| Formula | Space group | Method | Remark | ΔH_mix relative to ZrSnS₃Te (P3m1) and ZrNbS₃Te (P3m1) [meV/atom] |
|---|---|---|---|---|
| Zr₂NbSnS₆Te₂ | Cm, no. 8 | PET-MAD-S 1.6 (machine-learned potential) | doubtful: it includes the strain energy of another functional's geometry | -3.105 |